DFT results

the N-terminated TaN (11−21) (ε-TaN structure)–Cu (111) interface was studied in r2SCAN+rVV10, where its W_sep equals 2.41 J m⁻², its work of adhesion Wad (at most 2γ_metal) equals 2.41 J m⁻², its wetting angle θ equals 73 deg and its interfacial distance equals 1.23 Å.

Within r2SCAN meta-GGA, TiSi in contact with GaP (110) is found to have an interfacial energy of 1.15 J m⁻².

MgMoO4 (010) on a BeSiN2 (010) substrate was studied in r2SCAN+rVV10 with HSE06 band edges, where its VBO (MgMoO4 − BeSiN2) equals -1.08 eV and its CBO (MgMoO4 − BeSiN2) equals -2.47 eV.

Within r2SCAN with HSE06 band edges, Ti2Ga in contact with ZnO (10-10) (remark: this method failed its lab check) is found to have a Schottky barrier Φn of -0.26 eV and a Schottky barrier Φp of 2.76 eV.

Within r2SCAN+rVV10, Ir(111) on OsO2(110) (rutile structure) is found to have a W_sep of 2.25 J m⁻², a work of adhesion Wad (at most 2γ_metal) of 2.25 J m⁻², a wetting angle θ of 103 deg and an interfacial distance of 1.81 Å.

crystalline Ti3W on amorphous HfO2 with 4.5 O/nm² between them was studied in r2SCAN meta-GGA (remark: a learned potential made the glass), where its Φm of the separated electrode equals 4.216 eV and its rigid work of separation equals 3.224 J m⁻².

Within r2SCAN+rVV10, the trigonal SiO2 (01-11)/Ta (100) interface (remark: carriers leaked into the film; this method missed its lab check) is found to have an out-of-plane static dielectric constant of the film of 4.67.

C2/m HgCdO2(11-1) on P21/c La2SiO5(100) was studied in r2SCAN+rVV10 with HSE06 band edges, where its VBO (HgCdO2 − La2SiO5) equals 0.01 eV and its CBO (HgCdO2 − La2SiO5) equals -4.38 eV.